Calculated properties

Mo2 Nb1 Ta1 (P4/mmm), W_Ta center, 1 of 8 replaced
functional: HISS
density of states within about 0.4 eV of the Fermi energy: 0.571 states/eV per atom

Co1 Nb1 (P63/mmc), neutral v_Nb center (16-fold site), 36-atom supercell
functional: r2SCAN+SOC
density of states within about 0.4 eV of the Fermi energy: 1.116 states/eV per atom

Nb1 O9 Sr3 Ti2 (Cmmm), neutral v_O center (site 2 of 4), 30-atom supercell
functional: mBEEF
density of states within about 0.4 eV of the Fermi energy: 0.278 states/eV per atom

Pd2 Pr1 Si2 (I4/mmm), Li_Pd center, 25% Li-doped
functional: PBEsol+SOC
remark: not the ground state; doubtful
density of states within about 0.4 eV of the Fermi energy: 1.583 states/eV per atom